Calculated properties

Task: estimate the HSE06 result for the La₂FeAlO₆(100) surface [I4/m, No. 87] (5.4 Å slab) (remark: not the ground state).
Answer: calculated bandgap 3.41 eV

Task: estimate the HSE06 result for a (110)-oriented film of KNa₂P (film thickness ~8 Å, plane indexed on the ordered lattice, In replacing the outermost Na atoms).
Answer: calculated bandgap 0.00 eV